Formula	Case	Method	Remark	Reaction energy (each species adsorbed separately) [eV]
reaction Ru(MeCp)2* + H* → Ru(MeCp)* + MeCpH* on Ru(0001)	MeCpH: 1-methylcyclopentadiene	rev-vdW-DF2	this method puts whole depositions too far uphill	-1.56